r²SCAN gives CrPt6Ga (P4/mmm) a DOS at EF of 1.16 per eV per atom.
r2SCAN+U+rVV10 predicts that Br6Cs2NaNi (P-3m1) has a DOS at EF of 0.24 per eV per atom.
r²SCAN predicts that EuNaPd2Sn4 (Amm2) has a DOS at EF of 0.43 per eV per atom.
r²SCAN predicts that B6CaRh12 (R-3m) has a DOS at EF of 0.77 per eV per atom.